At the DFT (PBEsol) level, lutetium and tantalum co-doped ZrO2, monoclinic P21/c polymorph, 12.5% and 12.5% of cation sites respectively (unstressed, disorder represented by a single Zr24Lu4Ta4O64 quasirandom cell) (remark: not checked against measurements) shows a calculated bandgap energy (counting any defect levels) of 3.3 eV.
According to DFT-LDA, B-doped wurtzite Al0.67Sc0.33N with B on 8.33% of cation sites ((0001) film, εxx = εyy = -2%, single SQS cell (Al28Sc16B4N48)) (remark: the same calculation in HSE06 missed its lab check) has a calculated bandgap energy (counting any defect levels) of 2.5 eV.
At the HSE06 on r²SCAN+rVV10 geometries level, Mg-doped wurtzite ZnO with Mg on 50% of cation sites (stress-free, single Zn24Mg24O48 special quasirandom structure, lowest-barrier path found without constraints for polarization reversal in 48 formula units) shows a calculated bandgap energy (at the transition state) of 3.8 eV.
According to r²SCAN+rVV10, nonpolar layered hexagonal Al0.67Sc0.33N with its layers held flat and beryllium substituting for 4.17% of the cations and oxygen for 4.17% of the anions (unstressed, disorder represented by a single Al30Sc16Be2N46O2 quasirandom cell) (remark: the same calculation in HSE06 missed its lab check) has a calculated bandgap energy (counting any defect levels) of 2.0 eV.
According to HSE06 on r²SCAN+rVV10 geometries, magnesium-doped HfO2 in the polar Pca2_1 phase, Mg on 3.12% of cation sites with compensating V_O on 1.56% of O sites ((111) film, εxx = εyy = 0%, single SQS cell (Hf31MgO63)) (remark: not checked against measurements) has a calculated bandgap energy (counting any defect levels) of 5.4 eV.
According to HSE06 on r²SCAN+rVV10 geometries, the 180° domain wall on the (110) plane in tetragonal BaTiO3 (ε11 = ε22 = -1.5%, P ∥ x3) (remark: not checked against measurements) has a calculated bandgap energy (of a single domain, on the supercell's k-mesh) of 3.4 eV, a calculated bandgap energy (with the walls, on the supercell's k-mesh) of 3.4 eV, a valence-band edge shift with respect to the single domain of 0.00 eV and a CBM shift with respect to the single domain of -0.01 eV.
According to r2SCAN meta-GGA, Gd:Hf0.5Zr0.5O2 in the antipolar Pbca phase, 6.25 cation% Gd, with compensating V_O on 1.56% of O sites (0% biaxial strain relative to the polar phase's (111) plane, lowest-energy orientation for this phase, one Hf15Zr15Gd2O63 SQS cell) (remark: not checked against measurements; 4f levels left out) has a calculated bandgap energy (counting any defect levels) of 4.0 eV.
According to HSE06 on r²SCAN+rVV10 geometries, yttrium-doped Hf0.5Zr0.5O2 in the polar Pca2_1 phase, Y on 6.25% of cation sites with compensating V_O on 1.56% of O sites ((111) film biaxially strained by -2%, one Hf15Zr15Y2O63 SQS, P reversal in 32 f.u., lowest path found, path unconstrained) has a calculated bandgap energy (at the transition state) of 4.8 eV.